{"formula": "amorphous Ta2O5 with 4.7 OH per nm²", "case": "surface O atom (bonded to 2 H and Ta; donating an H bond to O; 2.0 Å below the adsorbate-free surface's top heavy atom) beside reacted SiCl4 (split into Cl3Si (on O) and Cl (with no bond to the surface)), coverage 0.79 per nm²", "xc": "r2SCAN+rVV10", "remark": "one small patch, and a learned potential made the glass; the surface is metastable, as it has a lower form; other products may be lower", "shortest O–H bond length [Å]": 0.96, "d_max(O–H) [Å]": 0.97, "r(O-Ta) [Å]": 2.28, "H···O distance of the donated hydrogen bond [Å]": 2.17}